DFT results

crystal, space group, case, theory, work function [eV]
BeNi3Sc2(01-15), R-3m, no spin, r2SCAN meta-GGA, 3.61
InHg8(010), C2/m, -, r2SCAN+rVV10, 4.31
NiMoB2(113), Pnma, no spin, r2SCAN meta-GGA, 4.73
Al2Zn3Ba(111), Cmcm, -, r2SCAN+rVV10, 2.98